DFT results

orthorhombic Ca3Ir2As3 [Cmcm, No. 63] by DFT (r2SCAN) → colour CIELAB (L*) 70, colour CIELAB (a*) -2, colour CIELAB (b*) 6, colour CIELAB (C*) 6
tetragonal YRu2RhC [P4/mmm, No. 123] by DFT (r2SCAN) → nearest neighbours (Rh–C) 2.06 Å, nearest neighbours (Ru–C) 2.07 Å, nearest neighbours (Y–Ru) 2.92 Å
monoclinic NaPbBiO3 [P2_1/m, No. 11] by r2SCAN+rVV10 → volume 17 Å³/atom
monoclinic MnGa2MoO6 [C2/c, No. 15] by r2SCAN+U → mean Bader charge (Mn) 1.55 e, mean Bader charge (Ga) 1.94 e, mean Bader charge (Mo) 2.40 e, mean Bader charge (O) -1.30 e
orthorhombic La5MnPb3 [Pbcm, No. 57] by DFT (r2SCAN) → log moment slope with log volume 0.25, hydrostatic bulk modulus 47.6 GPa
Ca4LaPd5 [P4/mmm] by DFT (r2SCAN) → absorption of a small sphere in water (400 to 700 nm) 32 μm²/μm³, absorption of a small sphere in water (700 to 1350 nm) 4.5 μm²/μm³
orthorhombic Ca3Zn8In3 [Immm, No. 71] by DFT (r2SCAN) → width of hyperbolic range 0.00 eV, mean interband ε2 from 800 to 2500 nm 54
rhombohedral Ni2FePdO6 [R3, No. 146] by r2SCAN+U → mean Bader basin volume (Ni) 8.2 Å³, mean Bader basin volume (Fe) 7.6 Å³, mean Bader basin volume (Pd) 10.9 Å³, mean Bader basin volume (O) 10.9 Å³
Y4IrPd2 [R-3m] by DFT (r2SCAN) → resistivity times mean free path along worst axis 25.3 ×10⁻¹⁶ Ω m²
monoclinic Ti2Fe3Pt4 [C2/m, No. 12] by r2SCAN+SOC → magnetic anisotropy constant 2.68 MJ/m³, magnetic anisotropy energy 0.72 meV per magnetic atom, magnetic anisotropy field 8.7 T, magnetic hardness parameter 2.37, bound on the energy product 119 kJ/m³, spin magnetisation 0.77 T
triclinic Y4MgV3O12 [P-1, No. 2] by r2SCAN+U → computed least direct gap 0.78 eV
monoclinic Nb2FeRuAs2 [Pm, No. 6] by DFT (r2SCAN) → energy above hull 59 meV/atom, cohesive energy 5.43 eV/atom, density 8.36 g/cm³
cubic YSc6S8 [Fm-3m, No. 225] by DFT (r2SCAN) → bulk modulus 90 GPa
trigonal NaCaBiBr6 [P-31c, No. 163] by r2SCAN+rVV10 shifted to the HSE06 gap → refractive index at long wavelengths 1.99, electronic permittivity 3.97, refractive index at 589 nm 2.07, birefringence at long wavelengths 0.026, birefringence at 589 nm 0.029, Abbe number 17
cubic K2CuFeCl6 [Fm-3m, No. 225] by r2SCAN+U → largest spin moment within a sphere 3.90 μB
rhombohedral K3Tl3MnO8 [R-3m, No. 166] by DFT (r2SCAN) → magnetic moment 0.0 μB/atom